GaAlSb2 [P-4m2], As on Ga's site, an ordered alloy by r²SCAN+rVV10 with HSE06 band edges → lowest stable defect charge state 0.00 e
H₂O adsorbed on the Ir(211) surface with 1.6 preadsorbed Cp ligands per nm², 1.82 nm² cell by rev-vdW-DF2 (remark: this method missed its lab check on clean surfaces) → adsorption energy E_ads (negative = bound) -0.64 eV
the gas-phase insertion SiH(N(CH3)2)3 + GeH2 → CH3N(CH3)Si(GeH3)(N(CH3)2)N(CH3)CH3 by transition-state theory with Eckart tunneling on r²SCAN-D4//ωB97X-D3(BJ) (remark: the same calculation in ωB97M-V missed its lab check on rates; overstated, as the saddle lies below the reactants; may be far slower at low pressure) → log10 k at 100 °C (high-pressure limit, k in cm³ molecule⁻¹ s⁻¹) -9.5, log10 k at 200 °C (high-pressure limit, k in cm³ molecule⁻¹ s⁻¹) -9.5, log10 k at 300 °C (high-pressure limit, k in cm³ molecule⁻¹ s⁻¹) -9.6, log10 k at 400 °C (high-pressure limit, k in cm³ molecule⁻¹ s⁻¹) -10.0
reaction Cu(P(CH3)3)(acac)(g) + 3 Al(CH3)3(g) → CuAl2(s) + Al(acac)(CH3)2(g) + P(CH3)3(g) + 7 CH3(g), acac: acetylacetonate by r²SCAN+rVV10//rev-vdW-DF2 (remark: this method missed its lab check, putting depositions too far uphill) → electronic contribution to the reaction energy 8.38 eV, reaction free energy ΔG(T = 200 °C, p_i = 1 bar for each gas) 4.80 eV, reaction free energy ΔG(T = 300 °C, p_i = 1 bar for each gas) 4.18 eV, reaction free energy ΔG(T = 400 °C, p_i = 1 bar for each gas) 3.57 eV
zinc-blende GaAs [F4̄3m, no. 216], N-Se pair (N_As–Se_As), charge +1, Cs symmetry, local vibrational mode: the 3rd highest of 3 by HSE06 at r²SCAN's lattice → harmonic vibrational frequency (64-site supercell, single k-point) 448 1/cm
wurtzite GaN [P6₃mc, no. 186], Li-Mg pair (Li_Ga–Mg_Ga), net spin 1 μB at charge 0 and 2 μB at charge -1, in a metastable form at charge -1 by DFT-HSE06 → E(0/-) - E_VBM 2.73 eV, E_CBM - E(0/-) 0.48 eV
amorphous InGaZnO_x (In/Ga/Zn molar ratio 1/2/1), Ga atom (bonded to 4 O; 3.96 Å from the defect) at interstitial H (charge -1; as a hydroxyl; nearest metals Zn at 2.3 Å, Zn at 2.4 Å, Zn at 2.6 Å, Ga at 2.8 Å and Ga at 3.5 Å) by DFT-r2SCAN (remark: such values missed their lab check; a learned potential made the glass; metals trap two of the electrons, and in HSE06 such forms are almost never as stable as charge +1; includes a lasting rearrangement of the glass) → C_Q(⁷¹Ga) 24.0 MHz, η_Q 0.63
(110) face of rutile TiO₂ without adsorbates, etch step CHF3(g) → CHF2 (on 1 O and 1 Ti) + F (on 1 Ti) (CHF3 breaking its C-F bond), 1.15 nm² cell by r²SCAN+rVV10 (remark: not checked against measurements; sensitive to the slab's thickness) → adsorption energy before reaction (negative if bound) -0.67 eV, reaction energy from the separated reactants to the product -1.88 eV
Ir(001)/P4mm-PbTiO₃(001)/Ir(001) junction in short circuit, 16 cation planes thick, ending in TiO2 below and PbO above, fcc Ir strained to fit the film, abrupt single-domain model, polarized toward the top interface, at the interface that the polarization points toward by r²SCAN+rVV10 (remark: not checked against measurements) → d_int (last cation plane of the film to first plane of the electrode) 2.69 angstrom, buckling of the first electrode layer 0.04 angstrom, net charge of the nearer electrode half by Bader partitioning, normalised to interface area -1.92 e/nm², mean Bader charge q_Bader of the film's outermost O -1.15 e, maximum protrusion of film oxygen beyond the film's outermost cations -0.54 angstrom
amorphous In-Ga-Zn oxide (In:Ga:Zn = 2:1:3), In atom (neighbours O at 2.07, 2.11, 2.12, 2.22 and 2.52 Å; nearest metal Zn at 3.02 Å; 3.57 Å from the defect) at an O vacancy (charge +2; the missing O was bonded to 3 In and 1 Zn; nearest metals In at 2.1 Å, In at 2.4 Å, In at 2.7 Å, Zn at 2.8 Å and Zn at 3.4 Å) by r²SCAN ΔSCF (remark: not checked against measurements; a learned potential made the glass; includes a lasting rearrangement of the glass; without the cell's charged background, about 0.2 eV higher per unit of positive charge) → core-electron binding energy shift ΔCEBE of In 3d from the In mean in the defect-free film 0.42 eV
the reaction CH3CH(CH3)NH2* → CH3CH(CH3)NH* + H* on Al-terminated Ni2Al3(10-11) by harmonic transition-state theory on optB88-vdW//rev-vdW-DF2 (remark: the same calculation in rev-vdW-DF2 missed its lab check on barriers) → lg(k_fwd/s⁻¹) at 200 °C 7.1, lg(k_fwd/s⁻¹) at 300 °C 8.2, lg(k_fwd/s⁻¹) at 400 °C 9.0, common logarithm of the rate constant of the back reaction in s⁻¹ per site, at 300 °C and unit coverages -2.0, common logarithm of the reaction probability per molecule striking the surface from the gas at 300 °C 0.0
o-HfO₂ [Pca2₁, no. 29], Sr-Ta pair (Sr_Hf–Ta_Hf), in its lowest form at each charge by DD-r²SCAN (remark: the supercell may bias an open shell's anisotropy; not checked against measurements) → minimum principal component of the elastic dipole tensor, charge state -2, Fermi level at the valence band maximum (positive for expansion) 13.1 eV, intermediate principal value of the force dipole tensor (elastic dipole, positive for dilation of the crystal) in the -2 charge state, E_F at the valence band top 21.4 eV, P_max(q = -2, E_F = E_VBM), largest eigenvalue of the elastic dipole tensor (positive = expansion) 26.3 eV
Sb monomer on the bare WC(0001) surface with W termination, unreacted with the surface by RPBE (remark: the same calculation in r2SCAN+rVV10 missed its lab check) → atomic binding energy to the surface, referenced to the atom in vacuum (positive if bound) 3.85 eV
Si₀.₅Ge₀.₅(100)-(2×1) with one H on each dimer atom, then H replaced by F at 0.8 per nm², recoil ejection of SiF from the surface, kick along the outward normal to the group SiF as a whole, which has 2 Si-Si and 1 Si-Ge bonds to the surface and whose Si lies 1.57 Å below the highest atom, 1.22 nm² cell at 0 K, one trajectory after a recoil of 8.598 eV by r²SCAN molecular dynamics → vertical displacement of SiF at 8.8 fs 0.51 angstrom, vertical displacement of SiF at 19.3 fs 1.06 angstrom, vertical displacement of SiF at 29.8 fs 1.50 angstrom, vertical displacement of SiF at 44.8 fs 2.05 angstrom, vertical displacement of SiF at 59.8 fs 2.53 angstrom, vertical displacement of SiF at 77.8 fs 3.04 angstrom
vacancy-compensated Be-doped Pca2₁ ZrO₂, Be on 3.12% of cation sites and vacancies on 1.56% of O sites, (111) film at 0% biaxial strain, one quasi-random Zr31BeO63 cell, uniform polarization reversal with the polar and spacer layers swapping roles by HSE06 on r²SCAN+rVV10 geometries (remark: not checked against measurements) → switching barrier E_b 24.6 meV per formula unit
wurtzite AlN, Ca-Ca pair (Ca_Al–Ca_Al), charge +1, spin 3/2, about C1 symmetry, nucleus: Ca with 5 N at 2.17 to 2.89 Å, part of the defect, 2.22 Å from the atom with the most spin by PBEsol on HSE06 geometries (remark: the ground state is unsure) → eQV_zz/h for ⁴³Ca -2.37 MHz, site spin magnetisation (Voronoi-cell integration) 0.079 electrons